First-principles data

1. BaMgAu2Zn [C2]: DFT (PBEsol) mean atomic volume 23.3 Å^3/atom
2. Ca2CoMoO6 [I4/m]: r2SCAN meta-GGA mean atomic volume 11.5 Å^3/atom